adsorbate-free β-Si₃N₄(101̄0), C atom (bonded to 3 H and N; one of 2 alike) of intact adsorbed SiMe3(NMe2), θ = 0.76 nm⁻²; r²SCAN+rVV10 (remark: a bond of the surface opens); C–H bond length: 1.09 Å; C–N bond length: 1.50 Å; z − z(top heavy atom of the adsorbate-free surface): 2.5 Å
dehydrated amorphous SiO₂ with strained, exposed Si sites and 1.4 free OH/nm², C atom (bonded to 3 H and N; one of 6 alike) of intact adsorbed ZrCp(NMe2)3, θ = 0.69 nm⁻²; r²SCAN+rVV10 (remark: one small patch, and a learned potential made the glass; the surface is metastable, as it has a lower form; partly dissociated, with a bond stretched by over 18%; at best metastable, as a reacted form is lower); C–H bond length: 1.09 Å; C–N bond length: 1.48 Å; z − z(top heavy atom of the adsorbate-free surface): 0.9 Å
TiN(100) (clean surface), C atom (in C3H10NSi; bonded to 3 H and Si; one of 3 alike) of the adsorbed product of the step SiMe3(NHSiMe3) → SiMe3* + NHSiMe3*, θ = 0.86 nm⁻²; r²SCAN+rVV10 (remark: the program warned about the relaxation's electronic state; the product may have lower forms); C–H bond length: 1.09 Å; C–Si bond length: 1.88 Å; z − z(top heavy atom of the adsorbate-free surface): 5.0 Å
hydroxylated monoclinic HfO2(-111), with 2.3 terminal OH and 2.3 bridging OH per nm², C atom (in C6H14O3V; bonded to H, O and 2 C; one of 2 alike) of the adsorbed product of the step O-H* + VO(OiPr)3 → O-VO(OiPr)2* + iPrOH, coverage 0.76 per nm²; r²SCAN+rVV10 (remark: the product may have lower forms); C–H bond length: 1.09 Å; C–O bond length: 1.46 Å; C-C bond distance: 1.51 Å; z − z(top heavy atom of the adsorbate-free surface): 1.4 Å